At the PBEsol level, Ti2FeIr2PdAl2 [#115] shows an average DOS within approximately ±0.4 eV of the Fermi level of 0.536 states/eV per atom, a DOS spin polarization near EF of 19.15 % and a maximum atom-resolved spin moment of 0.687 Bohr magnetons.
According to r²SCAN, the (100) Ba4As2O surface [#107] (d_slab = 12.6 Å) has an electron affinity of 2.07 eV.
According to BLYP, N_O (site 2 of 4) in SiO2 [#51] (1 out of 24) has a net spin magnetic moment per cell of 1 Bohr magnetons and a maximum atom-resolved spin moment of 0.540 Bohr magnetons.
According to HSE06, U3Bi4 [I-43d] has an average DOS within approximately ±0.4 eV of the Fermi level of 0.657 states/eV per atom, a DOS spin polarization near EF of 24.29 % and a maximum atom-resolved spin moment of 2.632 Bohr magnetons. Experimentally, U3Bi4 (I-43d) has an ordered moment of 2.31 μB (Th3P4 type, for U, U5-6 sites, net moment along [001]).
According to HSE06, a neutral Pt vacancy (6-fold site) in SrCaPt8B2 [P-31m] (36-atom cell, from the pure elements) (remark: doubtful: it includes the strain energy of another functional's geometry) has an E_f of 0.88 eV.
According to PET-MAD-S 1.6 (machine-learned potential), AgCNTe [#58] has an atomic volume of 25.3 Å3/atom.
According to r2SCAN+rVV10, the (010) facet of NbCoGe (niobium cobalt germanide) [#62] (d_slab = 3.7 Å) has a computed bandgap of 0.00 eV.
At the HSE06+D3 level, CdHgAsBr [#51] shows an atomic volume of 31.6 Å3/atom.